Computed values

## HgCd2Te3 [Cmc21]
r2SCAN+rVV10 results
rms vibrational amplitude of Te in the a direction at 298 K: 0.144 Å
rms displacement u_rms of Te along [010] at T = 298 K: 0.145 Å
√⟨u_c²⟩ of Te at 298 K: 0.149 Å

## KTl2UI6 [R3]
r2SCAN+U results
√⟨u_c²⟩ of I at 298 K: 0.272 Å
root mean square atomic displacement (I, ⊥ c, 298 K): 0.249 Å

## MgCdTe2 [Pmn21]
r2SCAN+rVV10 results
rms vibrational amplitude of Te in the a direction at 298 K: 0.140 Å
rms displacement u_rms of Te along [010] at T = 298 K: 0.146 Å
√⟨u_c²⟩ of Te at 298 K: 0.139 Å

## K4GeO4 [P-1]
r2SCAN results
rms vibrational amplitude of O in the a direction at 298 K: 0.136 Å
rms displacement u_rms of O along [010] at T = 298 K: 0.134 Å
√⟨u_c²⟩ of O at 298 K: 0.145 Å

## SrCo2(AsO4)2 [R-3]
r2SCAN+U results
√⟨u_c²⟩ of O at 298 K: 0.105 Å
root mean square atomic displacement (O, ⊥ c, 298 K): 0.098 Å

## SrGeSeO6 [P312]
r2SCAN results
√⟨u_c²⟩ of O at 298 K: 0.085 Å
root mean square atomic displacement (O, ⊥ c, 298 K): 0.077 Å

## Ni7PdSi8 [P-1]
r2SCAN results
rms vibrational amplitude of Ni in the a direction at 298 K: 0.065 Å
rms displacement u_rms of Ni along [010] at T = 298 K: 0.064 Å
√⟨u_c²⟩ of Ni at 298 K: 0.072 Å
rms vibrational amplitude of Pd in the a direction at 298 K: 0.061 Å
rms displacement u_rms of Pd along [010] at T = 298 K: 0.061 Å
√⟨u_c²⟩ of Pd at 298 K: 0.069 Å

## β-Mg3As2 [P-3m1]
r2SCAN results
√⟨u_c²⟩ of Mg at 298 K: 0.116 Å
root mean square atomic displacement (Mg, ⊥ c, 298 K): 0.118 Å
√⟨u_c²⟩ of As at 298 K: 0.094 Å
root mean square atomic displacement (As, ⊥ c, 298 K): 0.096 Å

## YAl2Ge2 [P-3m1]
r2SCAN results
√⟨u_c²⟩ of Y at 298 K: 0.079 Å
root mean square atomic displacement (Y, ⊥ c, 298 K): 0.089 Å
√⟨u_c²⟩ of Al at 298 K: 0.091 Å
root mean square atomic displacement (Al, ⊥ c, 298 K): 0.095 Å
√⟨u_c²⟩ of Ge at 298 K: 0.084 Å
root mean square atomic displacement (Ge, ⊥ c, 298 K): 0.084 Å

## ordered Mg0.5Cd0.5GeAs2 [I-4]
r2SCAN+rVV10 results
√⟨u_c²⟩ of Mg at 298 K: 0.128 Å
root mean square atomic displacement (Mg, ⊥ c, 298 K): 0.117 Å
√⟨u_c²⟩ of Cd at 298 K: 0.133 Å
root mean square atomic displacement (Cd, ⊥ c, 298 K): 0.124 Å
√⟨u_c²⟩ of Ge at 298 K: 0.094 Å
root mean square atomic displacement (Ge, ⊥ c, 298 K): 0.098 Å

## Sr2Mn2O4Se [Pnma]
r2SCAN results
rms vibrational amplitude of Sr in the a direction at 298 K: 0.099 Å
rms displacement u_rms of Sr along [010] at T = 298 K: 0.092 Å
√⟨u_c²⟩ of Sr at 298 K: 0.095 Å
rms vibrational amplitude of Mn in the a direction at 298 K: 0.084 Å
rms displacement u_rms of Mn along [010] at T = 298 K: 0.075 Å
√⟨u_c²⟩ of Mn at 298 K: 0.094 Å

## CaMg2SbAs [P3m1]
r2SCAN+rVV10 results
√⟨u_c²⟩ of As at 298 K: 0.092 Å
root mean square atomic displacement (As, ⊥ c, 298 K): 0.090 Å

## Sr2Cu2TeO6Br2 [P21/c]
r2SCAN results
rms vibrational amplitude of O in the a direction at 298 K: 0.105 Å
rms displacement u_rms of O along [010] at T = 298 K: 0.079 Å
√⟨u_c²⟩ of O at 298 K: 0.085 Å

## Ba2CoNbO6 [I4/mmm]
r2SCAN+U results
√⟨u_c²⟩ of Ba at 298 K: 0.073 Å
root mean square atomic displacement (Ba, ⊥ c, 298 K): 0.074 Å
√⟨u_c²⟩ of Co at 298 K: 0.063 Å
root mean square atomic displacement (Co, ⊥ c, 298 K): 0.074 Å
√⟨u_c²⟩ of Nb at 298 K: 0.070 Å
root mean square atomic displacement (Nb, ⊥ c, 298 K): 0.055 Å

## Cs2Ag2HfS4 [C222]
r2SCAN+rVV10 results
rms vibrational amplitude of Cs in the a direction at 298 K: 0.170 Å
rms displacement u_rms of Cs along [010] at T = 298 K: 0.160 Å
√⟨u_c²⟩ of Cs at 298 K: 0.147 Å
rms vibrational amplitude of Ag in the a direction at 298 K: 0.153 Å
rms displacement u_rms of Ag along [010] at T = 298 K: 0.166 Å
√⟨u_c²⟩ of Ag at 298 K: 0.150 Å

## BaMn3(P2O7)2 [P21/c]
r2SCAN+U results
rms vibrational amplitude of P in the a direction at 298 K: 0.072 Å
rms displacement u_rms of P along [010] at T = 298 K: 0.078 Å
√⟨u_c²⟩ of P at 298 K: 0.069 Å
rms vibrational amplitude of O in the a direction at 298 K: 0.094 Å
rms displacement u_rms of O along [010] at T = 298 K: 0.098 Å
√⟨u_c²⟩ of O at 298 K: 0.094 Å

## Ba2Cu3O5 [Cmmm]
r2SCAN results
rms vibrational amplitude of O in the a direction at 298 K: 0.082 Å
rms displacement u_rms of O along [010] at T = 298 K: 0.075 Å
√⟨u_c²⟩ of O at 298 K: 0.121 Å

## ordered Cs0.5Rb0.5Te0.5Se0.5 [P3m1]
r2SCAN+rVV10 results
√⟨u_c²⟩ of Cs at 298 K: 0.188 Å
root mean square atomic displacement (Cs, ⊥ c, 298 K): 0.167 Å
√⟨u_c²⟩ of Rb at 298 K: 0.228 Å
root mean square atomic displacement (Rb, ⊥ c, 298 K): 0.161 Å
√⟨u_c²⟩ of Te at 298 K: 0.163 Å
root mean square atomic displacement (Te, ⊥ c, 298 K): 0.183 Å

## Ti2Pt2InSb [I-42d]
r2SCAN results
√⟨u_c²⟩ of Sb at 298 K: 0.069 Å
root mean square atomic displacement (Sb, ⊥ c, 298 K): 0.068 Å

## Ag2FeInO4 [P-3m1]
r2SCAN+U results
√⟨u_c²⟩ of O at 298 K: 0.078 Å
root mean square atomic displacement (O, ⊥ c, 298 K): 0.084 Å

## Tl2Mn(H2P2O7)2·2H2O [P-1]
r2SCAN+U results
rms vibrational amplitude of H in the a direction at 298 K: 0.189 Å
rms displacement u_rms of H along [010] at T = 298 K: 0.189 Å
√⟨u_c²⟩ of H at 298 K: 0.177 Å
rms vibrational amplitude of P in the a direction at 298 K: 0.110 Å
rms displacement u_rms of P along [010] at T = 298 K: 0.137 Å
√⟨u_c²⟩ of P at 298 K: 0.118 Å

## Cu2SiS3 [Fdd2]
r2SCAN results
rms vibrational amplitude of S in the a direction at 298 K: 0.090 Å
rms displacement u_rms of S along [010] at T = 298 K: 0.088 Å
√⟨u_c²⟩ of S at 298 K: 0.089 Å

## BaCdS2 [Pnma]
r2SCAN+rVV10 results
rms vibrational amplitude of Ba in the a direction at 298 K: 0.110 Å
rms displacement u_rms of Ba along [010] at T = 298 K: 0.093 Å
√⟨u_c²⟩ of Ba at 298 K: 0.109 Å
rms vibrational amplitude of Cd in the a direction at 298 K: 0.192 Å
rms displacement u_rms of Cd along [010] at T = 298 K: 0.113 Å
√⟨u_c²⟩ of Cd at 298 K: 0.167 Å

## ordered Ba0.5Sr1.5Sn [Pmc21]
r2SCAN results
rms vibrational amplitude of Ba in the a direction at 298 K: 0.139 Å
rms displacement u_rms of Ba along [010] at T = 298 K: 0.134 Å
√⟨u_c²⟩ of Ba at 298 K: 0.125 Å
rms vibrational amplitude of Sr in the a direction at 298 K: 0.133 Å
rms displacement u_rms of Sr along [010] at T = 298 K: 0.126 Å
√⟨u_c²⟩ of Sr at 298 K: 0.140 Å